crystal & space group & case & method & remark & integrated p spin density inside the atomic PAW sphere [electrons] \\
\hline
α-Al2O3 & - & carbon on the aluminum site adjacent to zinc on the aluminum site, charge -1, spin 1/2, about C1 symmetry, nucleus: O with 1 C at 1.36 Å, 1 Zn at 2.02 Å and 2 Al at 2.06 to 2.15 Å, 1.36 Å from the atom with the most spin & HSE06 & - & 0.044 \\
monoclinic ZrO2 & P2_1/c & palladium on the zirconium site, charge -1, spin 1/2, about C1 symmetry, nucleus: O with 3 Zr at 2.09 to 2.20 Å and 1 Pd at 2.25 Å, 2.25 Å from the atom with the most spin & HSE06 & - & 0.081 \\
hexagonal BN & - & beryllium on the boron site adjacent to carbon on the nitrogen site, at the measured lattice, charge +1, spin 1/2, about Cs symmetry, nucleus: N with 3 B at 1.44 to 1.45 Å, 2.49 Å from the atom with the most spin, mean of 2 alike & HSE06 & - & 0.028 \\
aluminum nitride AlN & - & yttrium on the aluminum site adjacent to a missing nitrogen atom, charge -1, spin 1, about Cs symmetry, nucleus: N with 4 Al at 1.91 to 1.95 Å and 1 Y at 2.89 Å, 2.89 Å from the atom with the most spin & HSE06 & the ground state is unsure & 0.026 \\
ordered Hf0.5Zr0.5O2 & Pc & silicon on the hafnium site adjacent to hydrogen at an interstitial site, polar orthorhombic phase, Hf and Zr in alternate (001) planes, charge 0, spin 1/2, about C1 symmetry, nucleus: O with 1 Si at 1.66 Å and 2 Zr at 2.10 to 2.28 Å, 1.66 Å from the atom with the most spin & HSE06 & this charge is never the stable one & 0.040 \\
monoclinic HfO2 & P21/c & Sc on Hf's site, charge +1, spin 1, about C1 symmetry, nucleus: O with 1 Sc at 2.16 Å and 2 Hf at 2.16 to 2.23 Å, with the most spin & HSE06 & a lower, rearranged state exists & 0.657 \\
β-Si3N4 & - & mercury on the silicon site, charge +1, spin 3/2, about C1 symmetry, nucleus: N with 2 Si at 1.71 Å and 1 Hg at 2.15 Å, 3.19 Å from the atom with the most spin & HSE06 & the ground state is unsure & 0.418 \\
MgO & Fm-3m & B on Mg's site next to F on O's site, charge +1, spin 1/2, about Cs symmetry, nucleus: O with 6 Mg at 2.04 to 2.13 Å, 4.19 Å from the atom with the most spin, mean of 2 alike & HSE06 & - & 0.001 \\
hexagonal La2O3 & - & hafnium on the lanthanum site adjacent to hafnium on the lanthanum site, charge +1, spin 1/2, about C1 symmetry, nucleus: O with 1 Hf at 2.02 Å and 3 La at 2.46 to 2.72 Å, part of the defect, 2.02 Å from the atom with the most spin & HSE06 & this charge is never the stable one & 0.004 \\
α-quartz SiO2 & P3221 & S on O's site next to interstitial O, charge +1, spin 1/2, about C1 symmetry, nucleus: O with 2 Si at 1.61 to 1.62 Å, 3.2 Å from the atom with the most spin & HSE06 & - & 0.009 \\
zinc oxide ZnO & - & palladium on the zinc site, charge 0, spin 1, about Cs symmetry, nucleus: O with 3 Zn at 1.97 Å and 1 Pd at 2.14 Å, 2.14 Å from the atom with the most spin, mean of 2 alike & HSE06 & - & 0.138 \\
cubic In2O3 & - & hafnium on the indium site adjacent to fluorine at an interstitial site, charge +1, spin 1/2, on the In site with 6 O at a mean 2.19 Å, about C1 symmetry, nucleus: O with 1 Hf at 2.12 Å, 2 In at 2.13 to 2.34 Å and 1 F at 2.23 Å, with the most spin & HSE06 & a lower, rearranged state exists & 0.687 \\